First-principles data

Task: estimate the the study of doping limits (r²SCAN+rVV10, against HSE06's band edges) result for antifluorite Be₂C.
Answer: Fermi-level limit for hole doping, measured upward from the top of the valence band -0.77 eV and n-type pinning energy below the CBM 0.35 eV

Task: estimate the the study of doping limits (r²SCAN, against HSE06's band edges) result for LiBaCuS2 (Fddd).
Answer: Fermi-level limit for hole doping, measured upward from the top of the valence band -0.50 eV and n-type pinning energy below the CBM 1.10 eV

Q: What does the study of doping limits (r²SCAN+rVV10, against HSE06's band edges) give for orthorhombic K₂PtP₂ (Cmcm)?
A: The Fermi-level limit for hole doping, measured upward from the top of the valence band is -0.73 eV.

Q: What does the study of doping limits (r²SCAN, against HSE06's band edges) give for orthorhombic CsNdZnTe₃ (Cmcm)?
A: The Fermi-level limit for hole doping, measured upward from the top of the valence band is -0.25 eV and the n-type pinning energy below the CBM is 0.35 eV.

Task: estimate the the study of doping limits (r²SCAN+rVV10, against HSE06's band edges) result for tetragonal Zn₃TeI₄ (I-4m2).
Answer: Fermi-level limit for hole doping, measured upward from the top of the valence band 0.33 eV and n-type pinning energy below the CBM 0.62 eV

Task: estimate the the study of doping limits (r²SCAN, against HSE06's band edges) result for cubic Ba₂ZrTiO₆ (Fm-3m).
Answer: Fermi-level limit for hole doping, measured upward from the top of the valence band 0.93 eV and n-type pinning energy below the CBM -0.65 eV

Q: What does the study of doping limits (r²SCAN+rVV10, against HSE06's band edges) give for orthorhombic Ca₃TeSe₂ (Pmmn)?
A: The Fermi-level limit for hole doping, measured upward from the top of the valence band is -0.66 eV, the n-type pinning energy below the CBM is -1.18 eV and the max(n-type doping limit below CBM, p-type doping limit above VBM) is -0.66 eV.

Q: What does the study of doping limits (r²SCAN+rVV10, against HSE06's band edges) give for SnGe4 (I41/a)?
A: The Fermi-level limit for hole doping, measured upward from the top of the valence band is -1.51 eV and the n-type pinning energy below the CBM is -0.57 eV.

Q: What does the study of doping limits (r²SCAN, against HSE06's band edges) give for rhombohedral LuCuO₂ (R-3m)?
A: The Fermi-level limit for hole doping, measured upward from the top of the valence band is -0.19 eV.

Task: estimate the the study of doping limits (r²SCAN+rVV10, against HSE06's band edges) result for wurtzite AlP (P6₃mc).
Answer: Fermi-level limit for hole doping, measured upward from the top of the valence band -0.32 eV and n-type pinning energy below the CBM -0.52 eV

Q: What does the study of doping limits (r²SCAN, against HSE06's band edges) give for monoclinic Ba₂BiSbO₆?
A: The Fermi-level limit for hole doping, measured upward from the top of the valence band is 0.08 eV and the n-type pinning energy below the CBM is 0.94 eV.

Task: estimate the the study of doping limits (r²SCAN+rVV10, against HSE06's band edges) result for trigonal Ga₉Sb₇Se₉ (P3).
Answer: Fermi-level limit for hole doping, measured upward from the top of the valence band -0.94 eV